With DFT (PBEsol), we obtain for φ-AgIn2 (I4/mcm, no. 140) ((001) in-plane biaxial strain of +1%, no out-of-plane cell relaxation) a density of states within about 0.2 eV of the Fermi energy of 0.407 states/eV per atom, a direction-averaged Drude plasma frequency of 8.023 eV, an intraband plasma frequency ω_p (E ∥ ab) of 8.122 eV, a ħω_p,c of 7.821 eV, a ρ × λ (directional average) of 9.559 10⁻¹⁶ Ω m² and a product of resistivity and electron mean free path in the ab plane of 9.496 10⁻¹⁶ Ω m².